With a mean-field microkinetic model on r²SCAN+rVV10//rev-vdW-DF2 (worse than guessing on published processes), we obtain for thermal ALD of Pt on Pt(111) from Pt(CH3)2(CO)2, then chd (doses: 10 Pa for 2 s then 100 Pa for 10 s, with 5 s purges, chd: 1,3-cyclohexadiene) (remark: this model missed its lab check; the model has no sink for the precursor's carbon, so any that stays limits growth; no growth of Pt, with solid C favoured; that may be false, as this functional puts deposition too far uphill; a gap in growth may be false, as a full layer can jam in the model) a net Pt growth per cycle (100 °C) of 0.15 atoms/nm².